First-principles data

[r2SCAN] Sr3YSn12 (P4/mmm): CIE L* = 92, a* value = -1, CIE 1976 b* coordinate = 4, CIELAB chroma C* = 4
[r2SCAN] Mg6PtAg5 (Cmmm): CIE L* = 89, a* value = 0.00, CIE 1976 b* coordinate = -3, CIELAB chroma C* = 3
[r2SCAN] Chevrel phase LiMo6Se8 (R-3): CIE L* = 70, a* value = -1, CIE 1976 b* coordinate = 4, CIELAB chroma C* = 4
[r2SCAN] Cu2AgAu2Ga2 (C2/m): CIE L* = 87, a* value = 1, CIE 1976 b* coordinate = 9, CIELAB chroma C* = 9